Simulation summary

Formula & Case & Theory & Remark & Result \\
\hline
F-precovered Mo(321) (10.8 F per nm²) with adsorbed BH3 & 1.11 nm² cell & rev-vdW-DF2 & this method missed its lab check on clean surfaces; the layer rearranges into a higher form than its reference, and a lower one may exist & energy of adsorption (negative = exothermic) -1.67 eV; shift in adsorption energy vs. the clean surface (positive if weaker) 1.21 eV \\
HMe-amd adsorbed on Al-terminated NiAl(100) & HMe-amd: N,N'-dimethylacetamidine & rev-vdW-DF2 & this method missed its lab check & energy of adsorption (negative = exothermic) -3.20 eV; ΔE_form with CH4, NH3 and H2 gases as the energy reference 1.35 eV \\
Hf(NMe2)4 adsorbed on hydroxylated monoclinic ZrO2(-111), with 2.3 terminal OH, 2.3 bridging OH and 2.3 H2O per nm² & coverage 0.75 per nm², intact & HSE06-D3//r2SCAN+rVV10 & not checked against measurements; partly dissociated, with a bond stretched by over 18%; at best metastable, as a reacted form is lower in r2SCAN+rVV10; a bond of the surface opens & adsorption energy, defined as E(adsorbate/surface) − E(surface) − E(free adsorbate) -1.81 eV \\
GaN(0001) with NH2 on three of every four top Ga atoms and NH3 on the fourth, with adsorbed BF3 & coverage 0.95 per nm², intact & RPBE-D3//r2SCAN+rVV10 & not checked against measurements; the slab has an unscreened polarization field & adsorption energy, defined as E(adsorbate/surface) − E(surface) − E(free adsorbate) -0.91 eV \\
SiHMe3 adsorbed on hydroxylated wurtzite ZnO(10-10), with 3.0 terminal OH, 3.0 bridging OH and 3.0 H2O per nm² & coverage 0.75 per nm², intact & r2SCAN+rVV10 & not checked against measurements & adsorption energy, defined as E(adsorbate/surface) − E(surface) − E(free adsorbate) -0.52 eV \\
adsorbed HCOOH on Ru(0001) with preadsorbed C2H5 at 4.9 per nm² & 1.02 nm² cell & RPBE//rev-vdW-DF2 & the same calculation in rev-vdW-DF2 missed its lab check on clean surfaces; the layer has a lower arrangement that the search missed; the search may have missed a lower arrangement of the layer & energy of adsorption (negative = exothermic) 0.33 eV; shift in adsorption energy vs. the clean surface (positive if weaker) 0.51 eV \\
H-precovered Rh(211) (11.2 H per nm²) with adsorbed Rh(CH2CHCH2)3 & 1.78 nm² cell & r2SCAN+rVV10//rev-vdW-DF2 & the same calculation in rev-vdW-DF2 missed its lab check on clean surfaces; the slab's lower magnetic state isn't used & energy of adsorption (negative = exothermic) -3.24 eV \\
Cu(hfac)(cod) adsorbed on Al-terminated θ-CuAl2(001) precovered with 21.9 Cu per nm² & 1.83 nm² cell, cod: 1,5-cyclooctadiene, hfac: hexafluoroacetylacetonate & optB88-vdW//rev-vdW-DF2 & the same calculation in rev-vdW-DF2 missed its lab check on clean surfaces; the surface itself rearranges; the layer rearranges into a lower form than its reference; an adsorbed state may be short-lived; it may split as it lands; the layer is metastable & energy of adsorption (negative = exothermic) -2.36 eV \\
(CH3)3CNH2 adsorbed on Ir(111) precovered with 1.9 hfac per nm² & 1.61 nm² cell, hfac: hexafluoroacetylacetonate & RPBE//rev-vdW-DF2 & the same calculation in rev-vdW-DF2 missed its lab check on clean surfaces & energy of adsorption (negative = exothermic) 0.17 eV \\
NH2 adsorbate on the clean (110) face of rutile-structured GeO2 & coverage 0.93 per nm², intact & HSE06-D3//r2SCAN+rVV10 & not checked against measurements; depends on the slab's thickness & adsorption energy, defined as E(adsorbate/surface) − E(surface) − E(free adsorbate) -1.61 eV \\
Hacac adsorbed on Ni/Si-terminated NiSi(010) (axes b < a < c) & Hacac: acetylacetone (enol) & RPBE//rev-vdW-DF2 & the same calculation in rev-vdW-DF2 missed its lab check & energy of adsorption (negative = exothermic) -0.52 eV; ΔE_form with CH4, H2O and H2 gases as the energy reference 5.60 eV \\
N2O adsorbed on Si(111), with one Cl on each top Si atom & coverage 0.87 per nm², intact & RPBE-D3//r2SCAN+rVV10 & not checked against measurements & adsorption energy, defined as E(adsorbate/surface) − E(surface) − E(free adsorbate) -0.12 eV \\
aniline adsorbed on α-cristobalite SiO2(101) with 4.9 OCH3 per nm² & coverage 0.61 per nm², intact & RPBE-D3//r2SCAN+rVV10 & not checked against measurements; at best metastable, as a reacted form is lower in r2SCAN+rVV10 & adsorption energy, defined as E(adsorbate/surface) − E(surface) − E(free adsorbate) -0.62 eV \\
acetylacetone (enol) adsorbed on hydroxylated α-Al2O3(1-102), with 4.1 terminal OH and 4.1 bridging OH per nm² & coverage 0.82 per nm², intact & r2SCAN+rVV10 & not checked against measurements; at best metastable, as a reacted form is lower in r2SCAN+rVV10 & adsorption energy, defined as E(adsorbate/surface) − E(surface) − E(free adsorbate) -1.79 eV \\
HfI4(ads) on bare monoclinic-phase HfO2(-111) & coverage 0.76 per nm², intact & rev-vdW-DF2//r2SCAN+rVV10 & not checked against measurements & adsorption energy, defined as E(adsorbate/surface) − E(surface) − E(free adsorbate) -3.26 eV \\
adsorbed I atom on the Si-terminated CoSi2(111) surface precovered with 1.8 PF3/nm² & 1.12 nm² cell & r2SCAN+rVV10//rev-vdW-DF2 & the same calculation in rev-vdW-DF2 missed its lab check on clean surfaces & energy of adsorption (negative = exothermic) -2.59 eV; shift in adsorption energy vs. the clean surface (positive if weaker) 0.05 eV \\
WCl5 adsorbed on fluorinated bixbyite In2O3(111) with 3.4 bridging F per nm² & coverage 0.56 per nm², intact & HSE06-D3//r2SCAN+rVV10 & not checked against measurements; partly dissociated, with a bond stretched by over 18%; the gap nearly closes, so it's sensitive to the cell and method; a bond of the surface opens & adsorption energy, defined as E(adsorbate/surface) − E(surface) − E(free adsorbate) -3.42 eV \\
atomic I adsorbed on Ru/Si-terminated CsCl-type RuSi(110) precovered with 3.1 PF3 per nm² & 0.97 nm² cell & r2SCAN+rVV10//rev-vdW-DF2 & the same calculation in rev-vdW-DF2 missed its lab check on clean surfaces & energy of adsorption (negative = exothermic) -2.67 eV; shift in adsorption energy vs. the clean surface (positive if weaker) 0.11 eV \\